Computed values

formula & symmetry & functional & calculated band gap E$_g$ [eV] & experiment \\
\hline
In2TeS4 & I4/m & HSE06+D3 & 2.4 & - \\
LiCoO2 & Fd-3m & r²SCAN+U & 3.0 & - \\
montroydite (HgO) & Pnma & HSE & 2.5 & band gap = 1.9 eV (montroydite) \\
rhombohedral BiTlS$_2$ & R-3m & HSE & 0.9 & band gap = 0.4 eV \\
orthorhombic CdNaSb & Pbca & G0W0 with spin-orbit coupling & 0.2 & - \\
orthorhombic SnBe$_2$GeP$_4$ & Pmn2$_1$ & HSE & 1.1 & - \\
orthorhombic BiY$_3$Sb$_2$ & Immm & r²SCAN & 0.0 & - \\
tetragonal Sn$_5$AlOs$_4$Zr$_5$Li$_5$ & I-4 & r²SCANh & 0.8 & - \\